First-principles data

Crystal	Symmetry	Case	Theory	Remark	Result
lutetium niobate	No. 4	(001) facet, 16.0 Å film	PBE	-	average nearest-neighbor distance ⟨d<sub>NN</sub>⟩ 2.012 Å; distance between the top and bottom atomic planes of the slab 14.94 Å; min. internuclear distance 1.903 Å
CGeSiSn	No. 160	(11-20) facet, 7.5 Å film	PBEsol	-	average nearest-neighbor distance ⟨d<sub>NN</sub>⟩ 2.052 Å; distance between the top and bottom atomic planes of the slab 6.773 Å; min. internuclear distance 1.793 Å
CNTiZr	No. 123	(110) facet, 9.0 Å film	r2SCAN	-	average nearest-neighbor distance ⟨d<sub>NN</sub>⟩ 2.147 Å; distance between the top and bottom atomic planes of the slab 6.866 Å; min. internuclear distance 2.006 Å
CSi<sub>2</sub>	No. 12	(010) facet, 4.8 Å film	PBE	-	average nearest-neighbor distance ⟨d<sub>NN</sub>⟩ 1.741 Å; distance between the top and bottom atomic planes of the slab 3.418 Å; min. internuclear distance 1.370 Å
alpha-germanium monoselenide	No. 62	two-dimensional crystal, 4 layers	rev-vdW-DF2	-	average nearest-neighbor distance ⟨d<sub>NN</sub>⟩ 2.567 Å; thickness t measured between outermost atomic centres 19.16 Å; average layer-to-layer distance 5.521 Å
Ni3Ga4	C2/m	(001) surface, 4.6 Å film	PBE	-	average nearest-neighbor distance ⟨d<sub>NN</sub>⟩ 2.398 Å; distance between the top and bottom atomic planes of the slab 3.131 Å; min. internuclear distance 2.370 Å
L11 CuNi	-	(10-10) facet, 5.7 Å film	PBEsol	-	average nearest-neighbor distance ⟨d<sub>NN</sub>⟩ 2.409 Å; distance between the top and bottom atomic planes of the slab 4.802 Å; min. internuclear distance 2.351 Å
HfN<sub>6</sub>Ti<sub>5</sub>	No. 12	(100) facet, 4.5 Å film	LDA	-	average nearest-neighbor distance ⟨d<sub>NN</sub>⟩ 1.992 Å; distance between the top and bottom atomic planes of the slab 3.030 Å; min. internuclear distance 1.942 Å
orthorhombic iron ditelluride	-	(010) facet, 6.1 Å film	LDA	doubtful	average nearest-neighbor distance ⟨d<sub>NN</sub>⟩ 2.445 Å; distance between the top and bottom atomic planes of the slab 4.979 Å; min. internuclear distance 2.412 Å
ThB6	Pm-3m	(311) surface, 6.2 Å film	r2SCAN	-	average nearest-neighbor distance ⟨d<sub>NN</sub>⟩ 1.812 Å; distance between the top and bottom atomic planes of the slab 5.895 Å; min. internuclear distance 1.616 Å
TiGeSi	C2/c	(001) surface, 4.4 Å film	PBE	-	average nearest-neighbor distance ⟨d<sub>NN</sub>⟩ 2.528 Å; distance between the top and bottom atomic planes of the slab 2.451 Å; min. internuclear distance 2.412 Å
WSSe	Cm	sheet, 1 layer	PBE+D3(BJ)	-	average nearest-neighbor distance ⟨d<sub>NN</sub>⟩ 2.451 Å; thickness t measured between outermost atomic centres 3.410 Å; unit cell dimension a 3.223 Å; b-axis lattice constant 5.573 Å
alpha-PbO	P4/nmm	sheet, 4 layers	rev-vdW-DF2	-	average nearest-neighbor distance ⟨d<sub>NN</sub>⟩ 2.340 Å; thickness t measured between outermost atomic centres 17.63 Å; average layer-to-layer distance 5.078 Å
As<sub>6</sub>Ga<sub>5</sub>In	No. 8	(010) facet, 6.2 Å film	PBE	-	average nearest-neighbor distance ⟨d<sub>NN</sub>⟩ 2.503 Å; distance between the top and bottom atomic planes of the slab 4.853 Å; min. internuclear distance 2.477 Å
SnSSe	I41md	(110) surface, 7.9 Å film	PBEsol	-	average nearest-neighbor distance ⟨d<sub>NN</sub>⟩ 2.560 Å; distance between the top and bottom atomic planes of the slab 6.005 Å; min. internuclear distance 2.477 Å
LiZn	No. 221	(110) facet, 12.9 Å film	PBEsol	-	average nearest-neighbor distance ⟨d<sub>NN</sub>⟩ 2.642 Å; distance between the top and bottom atomic planes of the slab 12.33 Å; min. internuclear distance 2.572 Å